Computed values

With MACE-MPA-0 (machine-learned potential), we obtain for Ag substituting for Ni (Ag_Ni) in Sn₂CuNiPd₄ (Pmmm) (substitution level 1/4) a substitution energy of 0.4 eV.

With hybrid DFT (HSE06), we obtain for Sc₅SbTe₄ (I4/m) a density of states within about 0.2 eV of the Fermi energy of 0.539 states/eV per atom.

With LDA+SOC, we obtain for a sheet of YSiTe₃ (P3̄1m) (3 ML) a valence band maximum below the vacuum level of 5.5 eV.

With hybrid DFT (HSE06), we obtain for Ca substituting for K (Ca_K) in beta-KP₂SbSe₆ (P2₁) (substitution level 1/4) a calculated widest band gap in the vicinity of the Fermi level of 2.091 eV and a calculated E_gap (HOMO-LUMO) of 0.000 eV.

Calculations on B2 RuTa with DFT (r2SCAN) yield a density of states within about 0.4 eV of the Fermi energy of 1.314 states/eV per atom.

Calculations on Au₂CsP (Cmcm) with DFT-PBEsol yield a directional harmonic mean hole mass ⟨1/mh*⟩⁻¹ of 0.567 m_0.

Calculations on the (100) surface of Li2BaGeO4 (I-42m) (10.8 Å film) with hybrid DFT (HSE06) yield a surface energy γ of 0.8 J/m2.

Calculations on Cd substituting for Mg (Cd_Mg) in Zn₈LaMg₄ (C2/m) (substitution level 1/8) with DFT (r2SCAN) yield a density of states within about 0.4 eV of the Fermi energy of 0.267 states/eV per atom.

With AM05, we obtain for GeTe₂ (P4₁2₁2) a mean atomic volume of 33 Å³ per atom.

Calculations on a sheet of Bi₂Sb₄Se₄Te₅ (Cm) (2 ML) with r²SCAN+D3(BJ) yield a cleavage energy Ecl of 0.3 J/m2.

Calculations on the (101̄0) face of Fe₃La₂ (P3̄m1) (d_slab = 3.5 Å) with MS-PBEl yield a work function φ of 3.2 eV.

Calculations on AlPdZr₂ (P4/mmm) with MACE-MPA-0 (machine-learned potential) (remark: without LO-TO splitting) yield a maximum zone-center phonon frequency (no LO-TO splitting) of 263 1/cm.